First-principles data

We ran optB86b-vdW on CeSn3 in Pm-3m and found that its incompressibility is 63 GPa. Experimentally, CeSn3 (Pm-3m) has a bulk modulus of 54 GPa.